Simulation summary

Cu7Ni5Al4 (space group P-43m)
functional: DFT-LDA
remark: doubtful: it includes the strain energy of another functional's geometry
energy of mixing from Cu3Al and Ni3Al in the Fm-3m structure: -42.93 meV/atom

Cu5NiAl2 (space group Pn-3m)
functional: r2SCAN meta-GGA
remark: doubtful
energy of mixing from Cu3Al and Ni3Al in the Fm-3m structure: -18.64 meV/atom